DFT results

Crystal & Space group & System & Method & Remark & Result \\
\hline
Ni(tmeda)Cl2* + AlH(CH3)2* -> Ni(tmeda)Cl* + AlH(CH3)2Cl* on the Al-terminated (100) surface of NiAl & - & tmeda: tetramethylethylenediamine & rev-vdW-DF2 & this method puts whole depositions too far uphill; a bond is so stretched that an adsorbate may be little more than its pieces & reaction energy with each species adsorbed separately -0.16 eV \\
HfO2 & Pca21 & Sr on Hf's site next to interstitial H, charge 0, spin 1/2, about C1 symmetry, nucleus: O with 1 O at 2.06 Å and 4 Hf at 2.18 to 2.32 Å, 2.06 Å from the atom with the most spin & HSE06 hybrid DFT & this charge is never the stable one; the electron may be partly the host's own & isotropic hyperfine interaction with the oxygen-17 nucleus -79.3 MHz; ¹⁷O anisotropic hfi parameter (A∥ − a)/2 -59.5 MHz; ¹⁷O NQCC -5.51 MHz; quadrupole asymmetry parameter 0.30; Voronoi spin population of the atom 0.359 electrons; s-orbital spin population in the atom's PAW sphere 0.012 electrons \\
an extra Li atom in amorphous Ru50Zr50 & - & relaxed from the largest voids, mean over sites & RPBE on r2SCAN geometries & not checked against measurements; a learned potential made the glass & solution energy referenced to bulk Li 0.47 eV; solution energy at the saddle point of the lowest-barrier hop, relative to bulk Li 1.31 eV \\
gas-phase dissociative ionization e⁻ + LaCp2Br → LaCpBr + Cp⁺ + 2 e⁻ & - & - & ωB97M-V//ωB97X-D3(BJ) & not checked against measurements & minimum energy thermochemically required for the reaction at 0 K 12.84 eV \\